| Crystal | Symmetry | Case | Method | Defect formation energy [eV] |
|---|---|---|---|---|
| Sr$_{2}$Ba$_{2}$GeTe$_{2}$ | Fdd2 | neutral point defect V$_{Te}$, Te-rich | r2SCAN+rVV10 | 4.5 |
| Rh$_{2}$Ni$_{4}$FeMn | P4mm | neutral point defect V$_{Fe}$, Fe-rich | r2SCAN meta-GGA | 1.8 |
| Be$_{2}$SbI | I$\bar{4}$2d | neutral point defect V$_{Be}$, Be-rich | r2SCAN meta-GGA | 0.3 |
| IrCaO$_{4}$ | P2$_{1}$ | neutral point defect V$_{O}$, O-rich | r2SCAN meta-GGA | 1.8 |
| Nb$_{4}$Hf$_{5}$C$_{6}$ | C2/m | neutral point defect V$_{C}$, C-rich | r2SCAN meta-GGA | 2.6 |
| WCrSr$_{2}$O$_{6}$ double perovskite | I4/m | neutral point defect V$_{O}$, O-rich | r2SCAN meta-GGA | 5.8 |
| Sr5Te2S3 | R-3m | neutral S vacancy, S-rich | r2SCAN+rVV10 | 5.4 |
| Os$_{3}$NiY$_{2}$Si$_{4}$ | P$\bar{4}$m2 | neutral point defect V$_{Y}$, Y-rich | r2SCAN meta-GGA | 4.8 |
| NaCa4SiS4 | Pban | neutral S vacancy, S-rich | r2SCAN meta-GGA | 5.1 |
| ZnSc$_{4}$HfAs$_{6}$O$_{24}$ | Imm2 | neutral point defect V$_{O}$, O-rich | r2SCAN meta-GGA | 2.3 |
| InSiTe$_{3}$ | P$\bar{3}$1m | neutral point defect V$_{Te}$, Te-rich | HSE06+D3 | 1.9 |
| TaCuTl$_{2}$Te$_{4}$ | C2/c | neutral point defect V$_{Cu}$, Cu-rich | r2SCAN+rVV10 | 1.0 |